Computed values

With LDA, we obtain for In2STe2 [R3m] a formation energy of -0.36 eV/atom. Measurements on unstrained CuGaS2 (chalcopyrite, I-42d) find a band gap of 2.5 eV (298 K, direct). Calculations on CuGaS2 [P3m1] (-2% isotropic strain within the (0001) plane) with PBEsol yield a calculated band gap of 0.00 eV. Calculations on CaPbSe2 [R-3m] with LDA yield an electron effective mass of 0.19 m_e. Calculations on AlBiO3 [P4mm] with CHGNet 0.3.0 (machine-learned potential) yield a volume of 12.4 Å³/atom. With PET-OMat-S (machine-learned potential), we obtain for B4CoFe3 [Pm] a bulk modulus of 263 GPa. With PBE+D3(BJ), we obtain for Br6CdGe [R3] a lowest optical phonon at the zone centre (negative if imaginary) of 41.17 cm⁻¹, a mean electronic relative permittivity of 4.737 and a long-wavelength refractive index (mean over directions) of 2.176. With PBE+D3(BJ), we obtain for GaIn3SSe3 [P3m1] (-1.6% isotropic strain within the (0001) plane) a strain normal to the (0001) plane of 1.094 %. With PBE, we obtain for CaZn6O7 [Imm2] a density of 4.952 g/cm³, a mean distance to the nearest neighbour of 2.017 Å, a lattice constant a of 3.350 Å, a lattice constant b of 23.60 Å, a lattice constant c of 4.618 Å and a mean distance from the Ca site to its 4 nearest neighbours of 2.227 Å. Calculations on TaVC [P3m1] with PBE yield a volume of 12.5 Å³/atom. With PBEsol, we obtain for Fe6NiPt [P4/mmm] a lattice constant a of 3.915 Å, a density of 10.35 g/cm³ and a mean distance to the nearest neighbour of 2.468 Å. With PBEsol, we obtain for Sc5Sn3 [P63/mcm] (at the lattice parameters of Ti5Sn3) a mean distance to the nearest neighbour of 2.729 Å and a mean distance from the Sc site to its first shell of neighbours of 3.062 Å. Calculations on GaIn2O6Sc [R3] (-0.75% isotropic strain within the (0001) plane) with MACE-MPA-0 (machine-learned potential) yield an energy relative to the unstrained cell of 1.461 meV/atom and a mean in-plane stress, positive in tension of -2.541 GPa.